| Compound | Symmetry | Case | Theory | Theoretical Eg^dir [eV] |
|---|---|---|---|---|
| NbOCl3 | No. 136 | under 3 GPa | HSE06@PBE | 4.049 |